First-principles data

At the vdW-DF-cx level, Co substituting for Si (next to 4 Si) in CSi3 in P-4m2 (1 in 24) shows a density of states within about 0.4 eV of the Fermi energy of 0.222 states/eV per atom.